DFT results

r²SCAN gives diffusion of interstitial Mn in niobium carbide (Fm3̄m, no. 225) a q_Bader(Mn) at the transition state of 0.38 e, a transition-state manganese magnetic moment of 0 μ_B, a defect relaxation volume in the saddle-point configuration of 16.3 Å^3, a shortest Mn-C interatomic distance at the saddle point of 1.83 Å and a shortest Mn-Nb interatomic distance at the saddle point of 1.97 Å.
HSE06 on r²SCAN geometries predicts that an O atom (bonded to 1 In and 2 Ga; to 3 Ga without the defect; 1.77 Å from the defect) at an O vacancy (charge +2; the missing O was bonded to 1 In, 2 Ga and 1 Zn; nearest metals In at 2.2 Å, Ga at 2.3 Å, Ga at 2.3 Å, Zn at 2.4 Å and Ga at 3.2 Å) in amorphous 1:2:1 indium-gallium-zinc oxide (remark: such values missed their lab check; a learned potential made the glass; includes a lasting rearrangement of the glass) has a ¹⁷O quadrupolar coupling constant C_Q of 6.20 MHz.
rev-vdW-DF2 gives an ordered monolayer of the carboxylic acid C9H18O2 (R-COOH → RCOO* + H*, R = octyl, H* on a surface anion) on bare rutile GeO2(110) (2.8 molecules per nm², 1 per cell) (remark: this kind of calculation missed its lab check; sensitive to the slab's thickness; such tilts were far too large) a chain tilt angle from the surface normal of 63 °.
HISS predicts that a Si vacancy near the interface of SiO2 on relaxed Si0.25Ge0.75(001) (1.0 Å into the Si0.25Ge0.75 from interface 1, at a site bonded to 1 Ge + 1 O + 2 Si) (remark: one site in one model; one charge is only metastable; a nearby site is lower; a lower state of another sort isn't counted; includes a wider rearrangement of the stack; its rebonding leaves an atom further out short of a bond; the same calculation in HSE06 missed its lab check) has an E_t − E_v (+1/0), Si₀.₂₅Ge₀.₇₅ of -0.14 eV.